DFT results

We ran PBEsol on HSE06 geometries on an yttrium-on-zirconium substitution next to a chlorine-on-oxygen substitution in baddeleyite (ZrO₂) (charge -1, spin 1/2, on the O site with 3 Zr at a mean 2.09 Å, about C1 symmetry, nucleus: Zr with 7 O at 2.06 to 2.29 Å, 3.11 Å from the atom with the most spin) (remark: not checked against measurements; the sign means little, as η is near 1) and found that its ⁹¹Zr nuclear quadrupole coupling constant (NQCC) is 8.54 MHz.